Computed values

We ran r2SCAN+rVV10 on a neutral vacancy on the platinum sublattice (VPt) in Fe3Pt (Pm-3n) (32-atom cell, Fe-rich) and found that its E_f is 3.14 eV.
We ran PET-OMat-S (machine-learned potential) on neutral argon in an interstitial position (Ar_{i}) in CsNa2Bi (R-3m) (32-atom cell, from the pure elements) and found that its E_f is -0.04 eV.
We ran DFT (r2SCAN) on the (110) surface of Zr3Fe2Cu (P4/mmm) (6.6 Å film) and found that its work function is 4.00 eV.
When a neutral vacancy on the niobium sublattice (VNb) in NbW (P4/nmm) (32-atom cell, W-rich) is calculated with r2SCAN+SOC (remark: doubtful: it includes the strain energy of another functional's geometry), the E_f is 3.94 eV.